LAK run on Co7Ni (No. 25), (001) biaxial strain, ε = +1.5% finished: calculated band gap = 0.0 eV
DFT-PBEsol run on Cd2SeTe (R3m), at 3 GPa finished: calculated band gap = 0.2 eV
HSE06@PBE run on K2NaCl3 (No. 139), -3% biaxial (001) strain at constant perpendicular cell length finished: calculated band gap = 6.3 eV
DFT-PBEsol run on Ca2NbPbO6 (No. 123) finished: calculated band gap = 0.0 eV
optB88-vdW run on CdTiO2S (No. 123) finished: calculated band gap = 0.0 eV
DFT-PBE run on Hf3ZrCN3 (No. 160), -0.5% axial strain in the [0001] direction finished: calculated band gap = 0.0 eV
DFT-PBEsol run on NaMoO3 (R-3c), +1% biaxial strain in the (0001) plane finished: calculated band gap = 0.0 eV
PBE0@PBE run on WMoO6 (No. 85) finished: calculated band gap = 3.0 eV
DFT (LDA) run on Cd3Zn2S5 (No. 160), -2% axial strain in the [11-20] direction finished: calculated band gap = 0.8 eV
DFT-PBE run on GeSi3 (No. 42), (100) biaxial strain, ε = -2% finished: calculated band gap = 0.0 eV
DFT-HSE06 run on lithium tantalate (No. 14) finished: calculated band gap = 5.6 eV; vs measured: LiTaO3 (R3c): band gap = 4.7 eV
HSE06@PBE run on BiSbSeTe2, 2D sheet, biaxially strained in plane by +1.5% finished: calculated band gap = 1.1 eV